WC gives Pd5AuAgIn5 (Cm) (-1% biaxial strain in the (100) plane) a density of states within about 0.4 eV of the Fermi level of 0.373 states/eV per atom. DFT (LDA) predicts that CoPtNi6Si8 (Pm) has a density of states within about 0.4 eV of the Fermi level of 0.273 states/eV per atom. MS-PBEl predicts that pyrite-type iridium(IV) oxide (at 5 gigapascals) has a density of states within about 0.4 eV of the Fermi level of 0.613 states/eV per atom. DFT (r2SCAN) predicts that MoRuSi (Pnma) has a density of states within about 0.4 eV of the Fermi level of 0.729 states/eV per atom. DFT-PBEsol predicts that HfWMn4 (P-3m1) has a density of states within about 0.4 eV of the Fermi level of 1.347 states/eV per atom, a shear modulus (Hill average) of 89.78 GPa, a Young's modulus (Hill average) of 242.3 GPa, an elastic constant C11 of 391.1 GPa, an elastic constant C12 of 226.3 GPa and an elastic constant C13 of 191.9 GPa. OFR2 predicts that WCo2Pt (I-4m2) (collinear AFM, moments changing sign from one (100) plane to the next) has a density of states within about 0.4 eV of the Fermi level of 1.074 states/eV per atom and a largest spin moment on one atom of 0.891 μB. DFT (r2SCAN) predicts that Fe3In4 (C2/m) has a density of states within about 0.4 eV of the Fermi level of 0.572 states/eV per atom and a largest spin moment on one atom of 2.558 μB. DFT (r2SCAN) predicts that Al3VC2P2 (P-3m1) (on the lattice of Ti3VC2P2) has a density of states within about 0.4 eV of the Fermi level of 0.331 states/eV per atom. DFT (r2SCAN) predicts that Nb3TaO8 (Pmmm) has a density of states within about 0.4 eV of the Fermi level of 0.416 states/eV per atom. rev-vdW-DF2 gives NiGa2S4 (C2/m) (-1.5% biaxial strain in the (001) plane) a density of states within about 0.4 eV of the Fermi level of 0.289 states/eV per atom, a largest spin moment on one atom of 0.948 μB, an energy relative to the unstrained cell of 4.158 meV/atom and a mean in-plane stress, positive in tension of -2.171 GPa. DFT (r2SCAN) predicts that Au3InSb2 (Cmcm) (+2% uniaxial strain parallel to [100]) has a density of states within about 0.4 eV of the Fermi level of 0.355 states/eV per atom, an energy relative to the unstrained cell of 1.072 meV/atom and a uniaxial stress, positive in tension of 0.809 GPa. LAK gives Zr3CN2 (P-3m1) a density of states within about 0.4 eV of the Fermi level of 0.268 states/eV per atom. DFT-PBEsol gives Si3C2Ge (Cm) (under biaxial strain of -0.75% in the (001) plane) a density of states within about 0.4 eV of the Fermi level of 0.137 states/eV per atom, an energy relative to the unstrained cell of 1.299 meV/atom and a mean in-plane stress, positive in tension of -1.887 GPa. DFT (LDA) predicts that Fe2Ni9Sn (P4/mmm) has a density of states within about 0.4 eV of the Fermi level of 0.865 states/eV per atom, a spin polarisation near the Fermi level of -39.10 % and a largest spin moment on one atom of 2.835 μB. DFT-PBEsol predicts that PdCo3Ni4Ge4 (P3m1) has a density of states within about 0.4 eV of the Fermi level of 0.763 states/eV per atom. vdW-DF2 gives Ta2Pt2GeSi (Pmc21) (on the lattice of Ta2Ni2GeSi) a density of states within about 0.4 eV of the Fermi level of 0.510 states/eV per atom. DFT-PBEsol gives Ta2TiO6 (C2/m) (C2/m order with 67% unlike pairs) a density of states within about 0.4 eV of the Fermi level of 0.479 states/eV per atom, a spin polarisation near the Fermi level of 4.91 % and a largest spin moment on one atom of 0.446 μB. vdW-DF-cx predicts that Cd2NF (Fd-3m) (cell parameters taken from Ca2NF) has a density of states within about 0.4 eV of the Fermi level of 0.278 states/eV per atom. DFT (r2SCAN) gives TaNb2SiC4 (P3m1) (P3m1 order with 40% unlike pairs) a density of states within about 0.4 eV of the Fermi level of 0.395 states/eV per atom. r2SCAN+SOC gives Mg6MnAs2 (P-62m) (P-62m order with 50% unlike pairs) a density of states within about 0.4 eV of the Fermi level of 0.403 states/eV per atom, a largest spin moment on one atom of 3.971 μB and a largest orbital moment on one atom, in size of 0.009 μB. rVV10 predicts that VPt2S6 (R-3) (no spin) has a density of states within about 0.4 eV of the Fermi level of 0.788 states/eV per atom and an energy relative to the ferromagnetic start of 240.8 meV per V atom. r2SCAN+rVV10 gives Sc9Pd11 (I4/m) (at 4 gigapascals) a density of states within about 0.4 eV of the Fermi level of 0.589 states/eV per atom. DFT-PBEsol gives CrGeAl2 (I4/mmm) ([100], [001] shear strain component = +5.4%) a density of states within about 0.4 eV of the Fermi level of 0.550 states/eV per atom, a largest spin moment on one atom of 2.051 μB, an energy relative to the unstrained cell of 6.567 meV/atom and a shear stress of 2.831 GPa. SG4 gives Sc4InY2Sb7 (R-3m) (at 4.5 gigapascals) a density of states within about 0.4 eV of the Fermi level of 0.320 states/eV per atom.